Computed values

tetragonal Na2HgS2 [I4/mmm] was studied in N12, where its formation energy per atom equals -0.67 eV/atom.